At the r²SCAN level, Al2SiO4F2 (#62) shows a mean Al Bader volume of 3.1 Å3, a mean Si Bader volume of 2.8 Å3, a mean O Bader volume of 13.3 Å3 and a mean F Bader volume of 11.7 Å3. According to r²SCAN, SrRh2Ga3 (#191) has a mean Sr Bader volume of 18.5 Å3, a mean Rh Bader volume of 20.2 Å3 and a mean Ga Bader volume of 16.8 Å3. According to r²SCAN, SrIrGaAl3 (#51) has a mean Sr Bader volume of 19.0 Å3, a mean Ir Bader volume of 37.8 Å3, a mean Ga Bader volume of 21.1 Å3 and a mean Al Bader volume of 13.5 Å3. According to r²SCAN, Rb3CuGe4 (Pmmn) has a mean Rb Bader volume of 31.4 Å3, a mean Cu Bader volume of 20.4 Å3 and a mean Ge Bader volume of 35.4 Å3. According to r²SCAN, SrAgAlF6 (#163) has a mean Ag Bader volume of 20.7 Å3, a mean Sr Bader volume of 17.8 Å3, a mean Al Bader volume of 3.0 Å3 and a mean F Bader volume of 13.8 Å3. According to r2SCAN+rVV10, C12H33F12N6NaO12Si2 (#2) has a mean Na Bader volume of 7.7 Å3, a mean Si Bader volume of 2.3 Å3, a mean C Bader volume of 6.3 Å3, a mean O Bader volume of 16.5 Å3, a mean N Bader volume of 11.8 Å3 and a mean H Bader volume of 3.5 Å3. According to r²SCAN, Sc3Ni7B2 (#194) has a mean Sc Bader volume of 10.7 Å3, a mean Ni Bader volume of 13.6 Å3 and a mean B Bader volume of 7.8 Å3. According to r2SCAN+rVV10, AgSn3Se4 (#65) has a mean Ag Bader volume of 19.9 Å3, a mean Sn Bader volume of 22.0 Å3 and a mean Se Bader volume of 28.0 Å3. According to r2SCAN+rVV10, Ba2Hg (#139) has a mean Ba Bader volume of 41.5 Å3 and a mean Hg Bader volume of 49.7 Å3. According to r²SCAN, HfMoCu (#129) has a mean Hf Bader volume of 14.3 Å3, a mean Mo Bader volume of 18.7 Å3 and a mean Cu Bader volume of 15.3 Å3. According to r²SCAN, CaYCuTeS2 (Cmcm) has a mean Ca Bader volume of 14.6 Å3, a mean Y Bader volume of 14.9 Å3, a mean Cu Bader volume of 14.2 Å3, a mean Te Bader volume of 40.1 Å3 and a mean S Bader volume of 31.6 Å3. According to r²SCAN, MnFe6Co (#166) has a mean Mn Bader volume of 11.5 Å3, a mean Fe Bader volume of 12.0 Å3 and a mean Co Bader volume of 12.3 Å3. At the r²SCAN level, NbNi9Cu2 (#123) shows a mean Nb Bader volume of 11.9 Å3, a mean Ni Bader volume of 11.2 Å3 and a mean Cu Bader volume of 10.7 Å3. At the r²SCAN level, BaCu12Si6 (#166) shows a mean Ba Bader volume of 26.0 Å3, a mean Cu Bader volume of 13.2 Å3 and a mean Si Bader volume of 15.9 Å3. At the r2SCAN+rVV10 level, K3ScTe3 (#12) shows a mean K Bader volume of 24.2 Å3, a mean Sc Bader volume of 13.3 Å3 and a mean Te Bader volume of 63.7 Å3. At the r²SCAN level, BaSr2Zn6 (#191) shows a mean Ba Bader volume of 28.6 Å3, a mean Sr Bader volume of 21.4 Å3 and a mean Zn Bader volume of 27.4 Å3.